C2H12In2N2 (space group P21/c) / B3PW91 / calculated smallest direct gap: 5.652 eV
BaSr3Au4Si4 (space group C2/m) / PBEsol / formation energy: -0.64 eV/atom